Calculated properties

| Formula | System | Method | Remark | Result |
|---|---|---|---|---|
| NH<sub>2</sub>/NH-terminated β-Si<sub>3</sub>N<sub>4</sub>(0001) (6.0 NH<sub>2</sub>/nm², 6.0 NH/nm²) | etch step (*N)SiF3 + H2S(g) → *NH + SiF3(SH)(g) (H2S breaking the last Si-N back bond; once the site has reacted with 2 HF; the site also has a dative bond), 1.50 nm² cell | r2SCAN+rVV10 | the reference surface relaxed to a lower form | ΔZPE for reactant adsorption 0.06 eV |
| H-covered Si(110) with one adatom bound to each topmost Si | etch step (*Si)(*SiH)2SiBr + HCl(g) → (*Si)(*SiH)SiBrCl + *SiH2 (HCl breaking the Si-Si chain bond), 1.25 nm² cell | r2SCAN+rVV10 | - | ΔZPE for reactant adsorption 0.03 eV; zero-point vibrational energy (ZPVE) contribution to the reaction energy from isolated reactants to product 0.06 eV |